Simulation summary

Within DFT (r2SCAN), a neutral Al-on-P antisite in wurtzite AlP (P63mc) (36-atom cell, Al-rich) (remark: doubtful: it includes the strain energy of another functional's geometry) is found to have a formation energy of 3.31 eV.

Neutral antisite lead on the tin sublattice in PbSnSSe (Pmm2) (32-atom cell, from the pure elements) was studied in DFT (PBEsol), where its formation energy equals -0.22 eV.

A neutral Mn vacancy in AuMn (Pm-3m) (32-atom cell, Mn-rich) was studied in DFT (r2SCAN) (remark: doubtful: it includes the strain energy of another functional's geometry), where its formation energy equals 0.94 eV.

Neutral antisite zinc on the magnesium sublattice (site 1 of 2) in ordered Mg₀.₄Zn₀.₆S (Cm) (30-atom cell, from the pure elements) was studied in MACE-MPA-0 (machine-learned potential), where its formation energy equals 1.17 eV.

A neutral N vacancy (site 7 of 8) in Sn2GeSi3N8 (Pm) (28-atom cell, from the pure elements) was studied in DFT (PBE), where its formation energy equals 1.12 eV.

Neutral antisite magnesium on the lead sublattice in intermetallic Mg₂Pb (P-3m1) (27-atom cell, Mg-rich) was studied in DFT (PBEsol) (remark: doubtful), where its formation energy equals 0.08 eV.

Within RPBE, the neutral silicon vacancy (site 5 of 8) in Ge₃Si₄ (Cm) (42-atom cell, Si-rich) (remark: doubtful: it includes the strain energy of another functional's geometry) is found to have a formation energy of 2.38 eV.

A neutral Sn-on-S antisite in alpha-SnS (Pnma) (32-atom cell, S-rich) was studied in rVV10, where its formation energy equals 3.90 eV.